Simulation summary

Formula & Symmetry & Case & Functional & Result \\
\hline
W$_{2}$NbCN$_{2}$(11-20) surface & P-6m2, No. 187 & film thickness 4.3 Å & GGA-PBE & work function 4.21 eV \\
Hg$_{10}$CdZnTe$_{12}$ & P1, No. 1 & - & GGA-PBEsol & avg. distance from Zn to its 4 NNs 2.690 Å \\